Computed values

Task: estimate the r2SCAN+rVV10 result for Sm-doped m-Hf0.5Zr0.5O2 (P21/c), 18.8 cat% Sm, with 4.69% compensating O vacancies (zero pressure, one Hf13Zr13Sm6O61 SQS).
Answer: effective coordination number of Sm 6.6, mean bond length at Sm sites 2.335 Å, effective coordination number of Hf 6.5, mean bond length at Hf sites 2.129 Å, effective coordination number of Zr 6.2 and mean bond length at Zr sites 2.124 Å